Calculated properties

Crystal & Symmetry & System & Theory & Remark & Result \\
\hline
Ag3CuCo2Sn2 & No. 38 & +3% uniaxial deformation along [100] & PBEsol & - & D(E) averaged from about 0.2 eV below to about 0.2 eV above EF 0.756 states/eV per atom; spin polarisation in the vicinity of the Fermi level -47.92 %; highest spin magnetic moment among all atomic sites 1.280 Bohr magnetons; E_strain 5.336 meV atom⁻¹; uniaxial stress (tension positive) 3.677 GPa \\
InGa3NAs3 & No. 25 & - & PET-OMAD-S+D3(BJ) (machine-learned potential) & - & Voigt–Reuss–Hill shear modulus 39.24 GPa; VRH-averaged elastic modulus E 101.4 GPa \\
LaCu2Ge2 & No. 139 & - & PET-OMat-S (machine-learned potential) & - & ΔEf -0.57 eV per atom \\
Ti3Sn & No. 221 & - & r2SCAN & - & D(E) averaged from about 0.2 eV below to about 0.2 eV above EF 1.190 states/eV per atom; mean Fermi speed 2.085 10⁵ m/s \\
Ge4Se3Te & No. 6 & - & LDA & doubtful & electron effective mass 0.28 m_e \\
β-lithium aluminium hydride & - & - & PBEsol & - & electron effective mass 0.49 m_e \\
ZnSiN2 & R-3m & -3% biaxial strain in the (0001) plane, other dimensions held & PBEsol & - & E_strain 35.09 meV atom⁻¹; mean biaxial stress (tension positive) -23.55 GPa \\
Cu3Au-type TiPt3 & - & +2.4% equibiaxial strain in (001) & r2SCAN & - & calculated electronic band gap 0.00 eV \\